compound & symmetry & system & theory & remark & result \\
\hline
monoclinic Ga$_{2}$O$_{3}$ & - & gallium-site indium, 1 × 10²⁰ charge-neutral defects per cm³ on octahedral gallium sites & HSE06 (partly with r2SCAN force constants) + T-matrix and Boltzmann transport & the same calculation in r2SCAN missed its lab check; the longest shear waves are probably too slow & average phonon-defect scattering rate at 1 THz due to force-constant changes only 0.061 ns⁻¹ \\
c-BAs & - & boron-site ruthenium, charge +1, defect conc. 1E20 cm-3, w/o free-carrier scattering & HSE06 (partly with r2SCAN force constants) + T-matrix and Boltzmann transport & the same calculation in r2SCAN missed its lab check on dopants that give free carriers; from a small supercell, whose images affect the defect strongly & average phonon-defect scattering rate at 1.5 THz due to force-constant changes only 0.15 ns⁻¹; average phonon-defect scattering rate at 2 THz due to force-constant changes only 0.49 ns⁻¹; average phonon-defect scattering rate at 3 THz due to force-constant changes only 4.0 ns⁻¹; average phonon-defect scattering rate at 4 THz due to force-constant changes only 110 ns⁻¹; average phonon-defect scattering rate at 6 THz due to force-constant changes only 59 ns⁻¹; average phonon-defect scattering rate at 8 THz due to force-constant changes only 25 ns⁻¹ \\
4H-SiC & - & carbon-site germanium, 4H structure, defect on C_h with net charge +2 and 2 unpaired electrons, carrier scattering not included, 1e20 defects per cm³ & PBEsol (partly with r2SCAN force constants) + T-matrix and Boltzmann transport & the same calculation in r2SCAN missed its lab check on dopants that give free carriers; the defect's scattering is probably a little low; leaves out scattering by the defect's spin or reorientation; rough, as its electronic state depends on the k-points; the force constants are rough; sensitive to a small gap between the defect's levels & average phonon-defect scattering rate at 2 THz due to force-constant changes only 17 ns⁻¹; average phonon-defect scattering rate at 3 THz due to force-constant changes only 300 ns⁻¹; average phonon-defect scattering rate at 4 THz due to force-constant changes only 250 ns⁻¹; average phonon-defect scattering rate at 6 THz due to force-constant changes only 190 ns⁻¹; average phonon-defect scattering rate at 8 THz due to force-constant changes only 230 ns⁻¹; average phonon-defect scattering rate at 12 THz due to force-constant changes only 130 ns⁻¹ \\
β-Si$_{3}$N$_{4}$ & - & nitrogen-site carbon, N 2c site on the threefold axis, -1 charge state, free-carrier scattering neglected, defect concentration 1 × 10²⁰ cm⁻³ & r2SCAN + T-matrix and Boltzmann transport & this method missed its lab check on dopants that give free carriers; the defect's scattering is probably a little low; the change in the bonds probably reaches beyond the atoms calculated; this method makes the pure crystal's conductivity far too high & average phonon-defect scattering rate at 2 THz due to force-constant changes only 0.091 ns⁻¹; average phonon-defect scattering rate at 3 THz due to force-constant changes only 0.70 ns⁻¹; average phonon-defect scattering rate at 4 THz due to force-constant changes only 1.8 ns⁻¹; average phonon-defect scattering rate at 6 THz due to force-constant changes only 21 ns⁻¹; average phonon-defect scattering rate at 8 THz due to force-constant changes only 30 ns⁻¹; average phonon-defect scattering rate at 12 THz due to force-constant changes only 28 ns⁻¹ \\
zinc-blende InP & F-43m & Sb on In's site, charge +1, 1 unpaired electron, no free-carrier scattering, 1e20 defects/cm³ & r2SCAN + T-matrix and Boltzmann transport & this method missed its lab check on dopants that give free carriers; the defect's scattering is probably a little low; leaves out scattering by the defect's spin or reorientation & average phonon-defect scattering rate at 0.5 THz due to force-constant changes only 0.42 ns⁻¹; average phonon-defect scattering rate at 1 THz due to force-constant changes only 15 ns⁻¹; average phonon-defect scattering rate at 1.5 THz due to force-constant changes only 120 ns⁻¹; average phonon-defect scattering rate at 2 THz due to force-constant changes only 42 ns⁻¹; average phonon-defect scattering rate at 3 THz due to force-constant changes only 17 ns⁻¹ \\
zinc-blende GeSi & F-43m & V on Si's site, ordered model, charge -1, 2 unpaired electrons, no free-carrier scattering, 1e20 defects/cm³ & PBEsol (partly with r2SCAN force constants) + T-matrix and Boltzmann transport & the same calculation in r2SCAN missed its lab check on dopants that give free carriers; leaves out scattering by the defect's spin or reorientation; from a small supercell, whose images affect the defect strongly; the real, disordered material conducts heat much less well & average phonon-defect scattering rate at 0.5 THz due to force-constant changes only 0.045 ns⁻¹; average phonon-defect scattering rate at 1 THz due to force-constant changes only 0.85 ns⁻¹; average phonon-defect scattering rate at 1.5 THz due to force-constant changes only 6.7 ns⁻¹; average phonon-defect scattering rate at 2 THz due to force-constant changes only 97 ns⁻¹; average phonon-defect scattering rate at 3 THz due to force-constant changes only 91 ns⁻¹; average phonon-defect scattering rate at 4 THz due to force-constant changes only 73 ns⁻¹ \\
zincblende BP & F-43m & phosphorus-site carbon, charge -1, defect conc. 1E20 cm-3, w/o free-carrier scattering & r2SCAN + T-matrix and Boltzmann transport & this method missed its lab check on dopants that give free carriers & average phonon-defect scattering rate at 1.5 THz due to force-constant changes only 0.0011 ns⁻¹; average phonon-defect scattering rate at 2 THz due to force-constant changes only 0.0041 ns⁻¹; average phonon-defect scattering rate at 3 THz due to force-constant changes only 0.033 ns⁻¹; average phonon-defect scattering rate at 4 THz due to force-constant changes only 0.16 ns⁻¹; average phonon-defect scattering rate at 6 THz due to force-constant changes only 1.5 ns⁻¹; average phonon-defect scattering rate at 8 THz due to force-constant changes only 7.0 ns⁻¹ \\
ZnInGaO$_{4}$ (zinc indium gallium oxide) & R3m & indium-site zirconium, ordered approximant, net defect charge +1 e, 1×10²⁶ defects/m³, e-ph scattering omitted & PBEsol (partly with r2SCAN force constants) + T-matrix and Boltzmann transport & the same calculation in r2SCAN missed its lab check on dopants that give free carriers; the defect's scattering is probably a little low; the change in the bonds probably reaches beyond the atoms calculated; the real, disordered material conducts heat much less well & average phonon-defect scattering rate at 0.5 THz due to force-constant changes only 0.0024 ns⁻¹; average phonon-defect scattering rate at 1 THz due to force-constant changes only 0.037 ns⁻¹; average phonon-defect scattering rate at 1.5 THz due to force-constant changes only 0.22 ns⁻¹; average phonon-defect scattering rate at 2 THz due to force-constant changes only 1.4 ns⁻¹; average phonon-defect scattering rate at 3 THz due to force-constant changes only 15 ns⁻¹; average phonon-defect scattering rate at 4 THz due to force-constant changes only 36 ns⁻¹ \\